DD-r²SCAN + one-dimensional multiphonon theory with HSE06 coupling gives As_Se in zinc-blende ZnSe (F-43m) (spin magnetic moments of 1 and 0 μB in charge states 0 and -1, respectively) (remark: the carrier changes its orbital on the way; from an extrapolated curve; such values missed their lab check badly, and real capture can be far faster) a direct multiphonon-emission cross section for valence-band hole capture at room temperature, q = -1 of 6.8e-15 cm².
RPBE//r²SCAN+rVV10 gives the etch step (*O)SiF3 + HF(g) + H2O(g) → *OH + H2O(g) + SiF4(g) (HF breaking the last Si-O back bond, with H2O as the proton's relay; once the site has reacted with 2 HF) on hydroxylated α-cristobalite SiO2(101) with 4.9 single silanols per nm² (surface unit cell of 1.63 nm²) (remark: r2SCAN+rVV10 missed its lab check on barriers) an intrinsic barrier from the adsorbed state of 1.42 eV, a transition-state energy vs. reactants at infinite separation of 0.70 eV, an E_TS − E_products(ads) of 1.32 eV and an overall activation energy with desorption included, taken as the largest climb from any state to a later one of 1.42 eV.
PBEsol on r²SCAN geometries predicts that the recoil ejection of Ge from the surface of Ge(111), with one H on each top Ge atom (kick along the outward normal to the Ge atom, which has 4 Ge-Ge bonds to the surface and lies 2.34 Å below the highest atom, 1.25 nm² cell at 0 K) (remark: the same calculation in r2SCAN missed its lab check on differences between elements' cohesive energies) has a neutral Ge removal energy at frozen geometry of 7.66 eV.
r²SCAN with half a core hole predicts that an O atom (neighbours Ga at 1.85 Å (which has 4 O), Ga at 1.90 Å (5 O), In at 2.12 Å (6 O); 3.77 Å from the defect) at an O vacancy (charge +2; the missing O was bonded to 2 Ga and 1 Zn; nearest metals Zn at 2.0 Å, Ga at 2.4 Å, Ga at 3.0 Å, Zn at 3.5 Å and In at 3.6 Å) in amorphous In-Ga-Zn-O (In:Ga:Zn = 1:4:1) (1 eV broadening, energies calibrated against the measured ZnO peak) (remark: such values missed their lab check; a learned potential made the glass) has an O K-edge onset energy (σ = 0.25 Mb) of 532.16 eV, an O K-edge XAS centroid (528–548 eV) of 539.52 eV, a position of the 1st of 3 absorption peaks at the O K edge of 534.1 eV, an energy of the 2nd of 3 maxima in the oxygen K-edge X-ray absorption spectrum of 537.7 eV and an energy of the 3rd of 3 peaks in the O K-edge XAS spectrum of 540.4 eV.
HSE06 predicts that the Si_2Ge≡Ge• dangling bond with added O, near the SiO2/relaxed Si0.5Ge0.5(001) interface (at a depth of 0.9 Å in the Si0.5Ge0.5 from interface 1) (remark: one site in one model; the passivant also bonds to other atoms; its rebonding leaves an atom further out short of a bond; this method missed its lab check) has a Fermi contact coupling of 73Ge at the atom carrying the most spin, charge state 0 of -103.2 MHz.
HSE06+D3(BJ) gives a non-bridging O bonded to one Si near the a-SiO2/1L MoS2 interface (0.5 Å from interface 1 on the amorphous SiO2 side) (remark: one site in one model; includes a wider rearrangement of the stack; not converged with the cell's size; this method missed its lab check; includes rebonding) a configuration-coordinate difference ΔQ between the +1 and -1 charge states of 6.8 amu^½ Å.
r²SCAN predicts that a missing O atom near the SiO2-on-4H-SiC interface on the polar faces (model 3) (depth 2.3 Å in a-SiO2 from interface 2 with the C face (000-1) of 4H-SiC, site with 2 Si neighbours) (remark: one site in one model; the same calculation in HSE06 missed its lab check) has an effective correlation energy U_eff at charge state +1 of -0.79 eV.
ωB97M-V/SMD//B3LYP-D4 with 12 explicit outer waters plus a DLPNO-CCSD(T) correction found without them predicts that the reaction of [Ru(C2H7NO)(H2O)4]²⁺ with C2H7NO in water to give [Ru(C2H7NO)2(H2O)2]²⁺ and 2 H2O (ligand, in any protonation state: ethanolamine) (remark: the same calculation in ωB97M-V/SMD missed its lab check; the method's mean absolute error on like measurements is 2.3 log units) has a log10 K_assoc at T = 25 °C of 11.3.
PBEsol on HSE06 geometries predicts that Rh_Al in α-Al2O3 (charge -3, spin 1/2, about C1 symmetry, nucleus: Rh with 3 O at 2.05 to 2.12 Å and 1 Al at 2.29 Å, part of the defect and with the most spin) (remark: transition-metal guests' couplings missed their lab check; this charge is never the stable one; the orbital term is left out, and may be large) has an isotropic ¹⁰³Rh hyperfine coupling a of 39.8 MHz and an anisotropic ¹⁰³Rh hyperfine constant b (A∥ = a + 2b) of 23.7 MHz.
HSE06 on r²SCAN geometries gives an O atom (neighbours Ga at 2.04 Å (which has 5 O), In at 2.19 Å (4 O), In at 2.20 Å (4 O), In at 2.21 Å (5 O); 2.54 Å from the defect) at an O vacancy with one H 2.5 Å away (charge -1; as H on metal; the missing O was bonded to 4 In; the metals nearest to the vacant site are In at 1.9 Å, In at 2.0 Å, In at 2.0 Å, In at 2.4 Å and In at 3.7 Å) in amorphous In-Ga-Zn-O (In:Ga:Zn = 4:1:1) (remark: such values missed their lab check; a learned potential made the glass; the structure isn't a minimum in HSE06; it may ionize in a larger cell; metals trap two of the electrons, and in HSE06 such forms are almost never as stable as charge +1; includes a lasting rearrangement of the glass) an electric quadrupole coupling constant C_Q of the O-17 nucleus of -2.72 MHz and a quadrupolar asymmetry parameter η_Q of 0.40.
r²SCAN-D4/SMD//B3LYP-D4 gives neutral aqueous hydrolysis of MoO2(OH)–OMoO2OH (a cluster mimicking MoO3) at the Mo–O bond (4 extra explicit H2O, pure water, hydrolysis reaction) (remark: this method missed its lab check; the change with temperature is unreliable; the metal has fewer neighbors than in many solids, so may react far more easily than its film; the metal may hold too few waters; ωB97M-V's barriers on metals are below measured ones; forms with a further bridge, which can be much lower, were left out) a log10 of the reaction rate per bond in 1/s from the Eyring equation for pure water at 80 °C of 10.3 and a log10 of the reaction rate per bond in 1/s from the Eyring equation for pure water at 160 °C of 9.2.
rev-vdW-DF2//r²SCAN+rVV10 gives the reaction CoCp2 → Co(C5H5)* + C5H5* (dissociative adsorption) on clean Ir(111) (surface cell area 1.02 nm²) (remark: r2SCAN+rVV10 missed its lab check on barriers; a higher saddle may lie on the way; the saddle covers only a later part of the step; the saddle may be that of another motion) a forward reaction barrier from the adsorbed state of 0.85 eV and a saddle-point energy relative to the separated reactants of -0.84 eV.
ωB97M-V/SMD//B3LYP-D4 gives the breaking of the Si-O bond of SiH3-OH by acid hydrolysis with H3O⁺ as the aqueous etchant (extra explicit waters: 3, etchant: 1 M, mechanism: associative) (remark: this method missed its lab check; the change with temperature is unreliable; probably too high, as the hydronium must stay beside the bond) a ΔG‡ at 80 °C (maximum rise in G from the reactants or any prior minimum) of 54.7 kJ mol⁻¹, a log10 of the per-bond transition state theory rate in s⁻¹ at 80 °C in 1 M etchant of 4.8, a ΔG‡ at 160 °C (maximum rise in G from the reactants or any prior minimum) of 66.4 kJ mol⁻¹ and a log10 of the per-bond transition state theory rate in s⁻¹ at 160 °C in 1 M etchant of 4.9.
r²SCAN + T-matrix and Boltzmann transport predicts that Hf on Si's site in beta-Si3N4 (P63/m) (charge -2, no free-carrier scattering, 1e20 defects/cm³) (remark: this method missed its lab check on dopants that give free carriers; this method makes the pure crystal's conductivity far too high) has a mean phonon-defect scattering rate at 2 THz (mass perturbation only) of 6.0 ns⁻¹, a mean phonon-defect scattering rate at 3 THz (mass perturbation only) of 79 ns⁻¹, a mean phonon-defect scattering rate at 4 THz (mass perturbation only) of 350 ns⁻¹, a mean phonon-defect scattering rate at 6 THz (mass perturbation only) of 150 ns⁻¹, a mean phonon-defect scattering rate at 8 THz (mass perturbation only) of 84 ns⁻¹ and a mean phonon-defect scattering rate at 12 THz (mass perturbation only) of 71 ns⁻¹.
HSE06-D3(BJ) on r²SCAN+rVV10 geometries gives one N atom on a free-standing h-BN sheet, one layer thick, with a 21.8° tilt boundary of pentagonal and heptagonal rings containing B–B bonds (final site on arrival from beneath the relaxed defect, whose faces are inequivalent and one called upper) a total magnetic moment μ_tot (spin contribution) of 1 Bohr magnetons.
rev-vdW-DF2 gives gaseous Hf(C8H14NO2)2(NEt2)2 (C8H14NO2 has SMILES COCCN=C(C)C=C(C)[O-]) (from a hypothetical P21/c polymorph, 4 formula units per primitive cell, isotypic with the Zr analogue) a magnitude of the molecular dipole of 2.92 D, a d_avg(Hf–O) of 2.066 Å and a d_avg(Hf–N) of 2.220 Å.
r²SCAN gives hexagonal Ge3N4 (P63/m) (β-Si3N4-type phase, tensile loading in the [2-1-10] direction, all other stresses zero) a deformation energy ΔE at 1% strain in tension of 0.7 meV atom⁻¹, a deformation energy ΔE at 2.5% strain in tension of 5.3 meV atom⁻¹, a deformation energy ΔE at 5% strain in tension of 21.7 meV atom⁻¹, a deformation energy ΔE at 7.5% strain in tension of 49.3 meV atom⁻¹, a deformation energy ΔE at 10% strain in tension of 87.5 meV atom⁻¹ and a deformation energy ΔE at 12.5% strain in tension of 135.2 meV atom⁻¹.
r²SCAN+rVV10 gives the band of the Si-H stretch of SiH3 bonded to Si (the lower in wavenumber of 2 such; 2 modes per cell) at the reacting site after the step SiH3CH3(g) → SiH3* + CH3* (at two bonded surface atoms (bare Si and bare Si)) on H-terminated Si(110) (apart from the reaction site) (1.3 nm² supercell) (remark: the product may have lower forms) a mean bond distance of the stretching bonds of 1.487 Å and a Cartesian force constant of the bonded pair projected onto the bond axis of 16.4 eV/Å².
r²SCAN predicts that hexagonal Pd2Si (P-62m) (Fe2P-type crystal, [-12-10] shear loading on (0001), cell otherwise free to relax) has a strain energy at 1.4% shear strain of 0.9 meV atom⁻¹, a strain energy at 3.5% shear strain of 5.6 meV atom⁻¹, a strain energy at 7% shear strain of 21.8 meV atom⁻¹, a strain energy at 10.5% shear strain of 46.3 meV atom⁻¹, a strain energy at 12.2% shear strain of 60.5 meV atom⁻¹ and a strain energy at 14% shear strain of 75.4 meV atom⁻¹.
PBEsol predicts that the band of the antisymmetric C-H stretch of CH3 bonded to C (3 modes per cell) at the reacting site after the step AlMe2(OiPr) → AlMe(OiPr)* + Me* on clean Ru(0001) (1.0 nm² supercell) (remark: such values missed their lab check in r2SCAN+rVV10; the product may have lower forms) has an intensity-weighted mean harmonic frequency of 3041 cm-1.
HSE06 (relaxed in HSE06) predicts that self-trapped holes (a peroxide at charge +2) in amorphous InGaZnO4 (cooled at 270 K/ps) (on atoms within a few Å of an O site at the top of the valence band, originally bonded to Zn at 1.94 Å, Zn at 1.99 Å, Zn at 2.00 Å, In at 2.22 Å, Fermi level at the conduction band minimum, against the perfect film) (remark: a learned potential made the glass; not checked against measurements, and a related check on crystals missed; one site in one model) has a formation energy of the defect in the +2 charge state of 2.63 eV.
rev-vdW-DF2 gives an ordered monolayer of the thiol C18H38S (R-SH → RS* + ½ H2, R = octadecyl) on clean (110) facet of NiAl (coverage 3.46 molecules nm⁻², 2 per surface cell) a number of gauche defects in the chains of 0 per cell, an average number of bonds to the surface of 2.5 per molecule, an average S–Ni bond length (molecule–surface) of 2.28 Å and an average S–Al bond length (molecule–surface) of 2.42 Å.
r²SCAN gives a Zn atom (bonded to 4 O; to 5 O without the defect; 2.03 Å from the defect) at an O vacancy holding one H (charge +1; as H on metal; the missing O was bonded to 4 Zn; nearest metals Zn at 1.9 Å, Zn at 2.0 Å, Zn at 2.0 Å, Zn at 2.4 Å and Zn at 3.1 Å) in amorphous gallium zinc oxide with an atomic Ga:Zn ratio of 1:5 (remark: such values missed their lab check; a learned potential made the glass) a nuclear quadrupole coupling constant C_Q of ⁶⁷Zn of -23.1 MHz and a quadrupolar asymmetry parameter η_Q of 0.70.
r²SCAN predicts that interstitial nitrogen diffusion in hexagonal Ti2AlC (P63/mmc) (remark: not checked against measurements; reaching this path from the most stable site may cost more) has a 3D migration energy barrier E_m without zero-point correction of 3.65 eV and a 3D migration energy barrier E_m with zero-point correction of 3.62 eV.